Computed values

| Crystal | Space group | System | Functional | Remark | Defect formation energy E^f for a mid-gap Fermi level [eV] |
|---|---|---|---|---|---|
| PdSe2O5 | C2/c | C_O center, 8f position, fractional coordinates 0.13, 0.23, 0.51, with the compound's decomposition products as reservoirs | r²SCAN+rVV10 with HSE06 band edges | further charges may be stable | 4.30 |
| galena (PbS) | Fm-3m | N on S's site, in the growth that favours it most | r²SCAN+rVV10 with HSE06 band edges | - | 2.85 |